Simulation summary

Formula  Case  Functional  Force pulling the departing fragment back (at 102.3 fs) [eV/Å]  Force pulling the departing fragment back (at 126.29 fs) [eV/Å]  Force pulling the departing fragment back (at 155.21 fs) [eV/Å]  Force pulling the departing fragment back (at 181.21 fs) [eV/Å]
Cu(100), with half a layer of Cl in fourfold hollows (c(2×2))  recoil ejection of Cu from the surface, kick along the outward normal to the Cu atom, which has 8 Cu-Cu and 2 Cu-Cl bonds to the surface and lies 1.66 Å below the highest atom, 1.01 nm² cell at 0 K, one trajectory after a recoil of 6.634 eV, the departing fragment being the kicked atoms with any ligands that hung on them, less any that have broken away  r2SCAN molecular dynamics  1.75  1.73  -2.44  2.26